Formula & Case & Method & Remark & Result \\
\hline
monoclinic HfO$_2$(001) sandwiched between Ti$_3$AlC(001) electrodes & O atom (bonded to 3 Hf at 2.00 to 2.14 Å; 2.7 Å from the defect's centre; 4.3 Å into the monoclinic HfO2(001) from the electrode's outer plane) at Mg on Hf's site (2.9 Å into the monoclinic HfO2(001) from the electrode's outer plane) in a stack & LAK ΔSCF on r2SCAN geometries & atoms' shifts narrowly missed their lab check; one small model of the interface; the stack's own moments are left out; the oxide's binding energies are probably too high & O 1s BE (vs. E$_F$, calibrated to one measured line) 531.30 eV \\
Cu(111) (clean surface) & C atom (bonded to O and 3 C; one of 4 alike) of intact adsorbed Hf(OtBu)4, θ = 0.67 nm⁻² & PBEsol ΔSCF on r2SCAN+rVV10 geometries & not checked against measurements; a charge-transfer final state, so the main line may lie higher & core-level C 1s binding-energy shift (relative to C bonded to O and 3 C in gaseous Hf(OtBu)4, after adding the adsorbate-free surface's work function) -0.21 eV \\
amorphous In-Zn mixed oxide with a molar In-to-Zn ratio of 1:2 & Zn atom (bonded to 4 O; 2.88 Å from the defect) at interstitial H (charge +1; as a hydroxyl; nearest metals Zn at 2.4 Å, Zn at 2.4 Å, Zn at 2.5 Å, Zn at 2.6 Å and In at 2.6 Å) & DFT (r2SCAN) & not checked against measurements; a learned potential made the glass; without the cell's charged background, about 0.2 eV higher per unit of positive charge; with the core hole its sign may differ & initial-state Zn 1s binding energy relative to the average for zinc in the defect-free film 0.11 eV; initial-state Zn 1s core-level binding energy shift relative to the same atom in the defect-free structure 0.17 eV \\
WCl$_5$ on the α-cristobalite SiO$_2$(101) facet with 4.9 F atoms per nm² & molecularly adsorbed at 0.61 per nm² & r2SCAN+rVV10 & - & Q$_{Bader}$(adsorbate), net 0.02 e; ΔE$_{vac}$ on adsorption 0.10 eV; size of the Hirshfeld-partitioned spin moment on the adsorbed species 0.99 μ_B \\